DFT results

| crystal | space group | system | method | mean atomic volume [Å3/atom] |
|---|---|---|---|---|
| Pb6HgSe3Te4 | R3m | - | HSE06 hybrid DFT | 41.7 |
| Ag2 Cu3 Ni1 | P-3m1 | - | HSE06 hybrid DFT | 13.8 |
| Ge2 Ni2 Pd1 Rh1 | P4mm | - | r2SCAN+rVV10 | 13.0 |
| Au2 Cr1 O2 | P-3m1 | (0001)-plane biaxial strain: +1% | MS-PBEl | 13.3 |
| Y1 Zr3 | P4/mmm | - | HSE06 hybrid DFT | 25.7 |
| Ag1 Cl1 S1 Sr1 | P4/nmm | - | DFT (PBEsol) | 22.0 |
| Au2 Cu1 Pt3 | P-3m1 | uniaxial [1-100] strain of -1.5% | SevenNet-l3i5 (machine-learned potential) | 15.8 |
| copper ditelluride | Pnnm | - | PET-MAD-S 1.6 (machine-learned potential) | 25.0 |
| Ga1 H1 K1 Sb1 | R3m | - | MACE-MPA-0+D3(BJ) (machine-learned potential) | 24.4 |
| Au1 Ge1 La2 | Fm-3m | - | HSE06 hybrid DFT | 27.0 |
| Cu1 Ga2 Pd1 | P4/mmm | - | AM05 | 13.8 |
| In3AlSb4 | Pm | - | DFT (PBEsol) | 33.1 |